Formula; Case; Theory; Remark; C_Q (e²qQ/h) of ¹⁷O [MHz]; Quadrupole asymmetry parameter η
a-InGaZnO₄ model prepared by cooling at 270 K/ps; "O atom (bonded to 3 In and 1 Ga; 3.09 Å from the defect) at interstitial H (charge -1; as a hydroxyl; nearest metals In at 2.5 Å, In at 2.5 Å, In at 2.8 Å, Zn at 2.8 Å and In at 3.0 Å)"; r2SCAN; "such values missed their lab check; a learned potential made the glass; metals trap two of the electrons, and in HSE06 such forms are almost never as stable as charge +1"; -3.13; 0.09